Simulation summary

At the HSE06 level, AsGa3InSb3 [No. 25] shows a calculated VBM–CBM gap of 0.4 eV. According to r2SCAN, neutral interstitial Mn (Mn_i) in MnWO4 (manganese tungsten oxide) [No. 63] (36-site supercell) (remark: not the ground state) has a net spin magnetisation per cell of 33 μB and a maximum site-projected spin moment of 4.303 μB. At the MGGAC level, Sc4CNS2 [P2/m] shows a calculated VBM–CBM gap of 0.0 eV. According to r2SCAN, a neutral O interstitial in Hf3Zr3CN5 [Pmm2] (24-atom cell) has a largest displacement of a host atom of 0.296 angstrom. Experimentally, CsVO3 (Pbcm) has an optical gap of 3.4 eV (approximate absorption edge). At the HSE06 level, CsVO3 (cesium vanadium trioxide) [No. 57] shows a calculated VBM–CBM gap of 4.6 eV. According to r2SCAN, a neutral Pd-on-Ag antisite (site 2 of 2) in PdAg3 [Pmmn] (32-atom cell) has a N(E) within ~0.4 eV of EF of 0.263 states/eV per atom. According to r2SCAN, a Cu2Mg2Sn2Sr(11-20) slab [No. 166] (d_slab = 11.2 Å) has an average nearest-neighbor distance ⟨dNN⟩ of 2.756 angstrom, a film thickness (nucleus to nucleus) of 9.328 angstrom and a minimum distance between any two atoms of 2.481 angstrom. According to PBEsol, a neutral missing Ti atom (v_Ti) in Hf2RhTi3 [No. 166] (24-site supercell) has a N(E) within ~0.4 eV of EF of 1.244 states/eV per atom. At the MS0 level, a neutral Fe antisite on the Sb site (Fe_Sb) (next to 2 Co and 1 Fe) in CoFeSb4 [No. 10] (24-site supercell) shows a N(E) within ~0.4 eV of EF of 0.338 states/eV per atom, a spin polarization near the Fermi level of -10.00 %, a net spin magnetisation per cell of 9.531 μB and a maximum site-projected spin moment of 3.075 μB. According to PBEsol, a neutral Al vacancy (site 2 of 4) in Rh2Ni5Al7 [P2/m] (28-atom cell) has a N(E) within ~0.4 eV of EF of 0.471 states/eV per atom. According to r2SCAN, a Fe dopant on a Rh site (Fe_Rh) in HfMoRhZr [No. 216] (1 of 8 replaced) has a ΔE_sub of 1.9 eV. At the r²SCAN+D3(BJ)-ATM level, an AgCu3(11-20) slab [No. 166] (d_slab = 6.6 Å) (remark: doubtful: it includes the strain energy of another functional's geometry) shows a surface energy per unit area of 1.5 J/m^2. According to BEEF-vdW, a neutral missing Pd atom (v_Pd) (site 3 of 3) in As3GePd4Sr2 [No. 115] (30-site supercell) has a N(E) within ~0.4 eV of EF of 0.518 states/eV per atom. At the r2SCAN level, Ca2HfIr3 [P63/mmc] shows a formation energy per atom of -0.7 eV per atom. According to HSE06, a Ni2W(110) slab [No. 71] (d_slab = 8.5 Å) has a work function of 5.0 eV. At the HSE06 level, Ba2BiO6Ta [No. 148] shows a lattice parameter a of 6.082 angstrom and a c of 14.70 angstrom. At the PET-OMat-S (machine-learned potential) level, a NiRu4(010) slab [No. 71] (d_slab = 3.7 Å) shows a surface energy per unit area of 2.7 J/m^2. According to PBEsol, a half-Heusler CoGeNb(110) slab (d_slab = 14.0 Å) has a surface energy per unit area of 2.7 J/m^2. At the PET-OMat-S (machine-learned potential) level, a neutral missing N atom (v_N) (site 5 of 6) in Cr3HfN6Ti2 [No. 156] (pure-element reservoirs, 48-atom supercell) shows an E_f of 2.6 eV. At the PBEsol level, ScTaO4 (scandium orthotantalate) [No. 4] (remark: doubtful) shows a directionally averaged hole effective mass (harmonic mean) of 3.421 m₀. According to vdW-DF3-opt1, a neutral missing Hg atom (v_Hg) in HgSnSr [No. 36] (pure-element reservoirs, 24-atom supercell) (remark: doubtful: it includes the strain energy of another functional's geometry) has an E_f of 1.1 eV. At the optPBE-vdW level, a neutral Zn-on-Ga antisite in Sc3Zn2Ga [P-3m1] (36-atom cell) shows a N(E) within ~0.4 eV of EF of 0.769 states/eV per atom. At the rev-vdW-DF2 level, a neutral Ti antisite on the Ga site (Ti_Ga) (site 3 of 4) in Ga9Sc2Ti [No. 123] (24-site supercell) shows a N(E) within ~0.4 eV of EF of 0.506 states/eV per atom. At the PBEsol level, a Ba2Rh(11-20) slab [No. 164] (d_slab = 8.8 Å) (remark: doubtful) shows a N(E) within ~0.2 eV of EF of 0.916 states/eV per atom.